tetragonal lanthanum zinc germanide (LaZnGe₃) [I4̄m2, #119] by PBEsol => ħω_p (directional average) 4.756 eV, unscreened plasma energy in the basal plane 4.733 eV, unscreened plasma frequency along c 4.801 eV, orientation-averaged ρλ product 14.72 10⁻¹⁶ Ω m², basal-plane ρλ 14.92 10⁻¹⁶ Ω m², ρ_0λ along c 14.32 10⁻¹⁶ Ω m²
rhombohedral LaCeTiAlO₆ [R3, #146] by MACE-MPA-0 (machine-learned potential) => cell volume per atom 11.6 A^3/atom